DFT results

| formula | space group | functional | distance to the next valence band [eV] |
|---|---|---|---|
| MgAs2O4 | P4_2/mbc | DFT-r2SCAN | 0.00 |
| C13H11NS2 | P-1 | r²SCAN+rVV10 | 0.12 |
| MgHfO3 | R-3 | DFT-r2SCAN | 0.00 |
| KAsS3 | P21 | r²SCAN+rVV10 | 0.28 |
| Cs2TeF6 | P-3m1 | DFT-r2SCAN | 2.71 |
| Cu2Ge3Te4 | C2/m | r²SCAN+rVV10 | 0.16 |
| C34H32N2O4 | P-1 | r²SCAN+rVV10 | 0.21 |
| MgAl6O10 | Cm | DFT-r2SCAN | 0.67 |